Computed values

crystal & symmetry & system & functional & calculated band gap [eV] \\
\hline
CaAg2TeSe4 & Imma & (110) facet, 14.1 Å slab & DFT (LDA) & 0.00 \\
PbAl2SnO6 & Amm2 & - & DFT-HSE06 & 2.56 \\
Pd5Ge & C2/m & (110) facet, 13.3 Å slab & SOGGA & 0.00 \\
Ba5SSe4 & Immm & (100) facet, 9.2 Å slab & DFT-HSE06 & 2.83 \\
InSnBi & F-43m & - & SG4 & 0.00 \\
SnPbTi2O6 & I4mm & - & DFT-HSE06 & 2.40 \\
LiVTiSe4 & Cm & (010) facet, 3.5 Å slab & HISS & 2.39 \\
CaIrGaAl & C2/m & (001) facet, 14.2 Å slab & DFT-PBEsol & 0.00 \\